[HSE] NbWV₂Si₄ (#25) (remark: doubtful: it includes the strain energy of another functional's geometry): ΔHf = -0.3 eV/atom
[r2SCAN+SOC] Sn₂SiGe₃ (#8): ΔHf = 0.1 eV/atom
[RPA@PBEsol] Heusler MnCo₂Sb (remark: doubtful: it includes the strain energy of another functional's geometry): ΔHf = -0.1 eV/atom
[r²SCAN] LiAgP₂ (#12): ΔHf = -0.3 eV/atom
[HSE] Co₂NiSi₆ (#164): ΔHf = -0.4 eV/atom
[DFT-LDA] AgGeP (R3m): ΔHf = 0.2 eV/atom
[PET-OMat-S (machine-learned potential)] Hf2Ti2CN3 (Pmm2): ΔHf = -1.6 eV/atom
[HSE] PtCu2Al (F-43m): ΔHf = -0.5 eV/atom
[GGA-PBEsol] LaAu₂Ge₂ (#139): ΔHf = -0.7 eV/atom
[DFT-LDA] ordered HgSn₀.₅Ge₀.₅As₂ (#82): ΔHf = 0.0 eV/atom
[r²SCAN] KClF₂ (#166): ΔHf = -1.8 eV/atom
[AM05] SrMg₂Zn₂Ga₂ (#166) (remark: doubtful: it includes the strain energy of another functional's geometry): ΔHf = -0.3 eV/atom